When Ba1 In2 Y1 (P4/mmm) is calculated with r2SCAN, the energy width ΔE of the hyperbolic window is 0.00 eV and the average interband contribution to Im(ε) in the 800–2500 nm range is 18.
We ran r2SCAN on Ca2Cu3Si (Cm) and found that its energy width ΔE of the hyperbolic window is 0.00 eV and its average interband contribution to Im(ε) in the 800–2500 nm range is 35.
When Au1 Ca1 Cu1 (P-6m2) is calculated with r2SCAN, the energy width ΔE of the hyperbolic window is 0.39 eV and the average interband contribution to Im(ε) in the 800–2500 nm range is 11.
We ran r2SCAN on Fe3 Nb2 Pt1 (P63/mmc) and found that its energy width ΔE of the hyperbolic window is 0.00 eV and its average interband contribution to Im(ε) in the 800–2500 nm range is 63.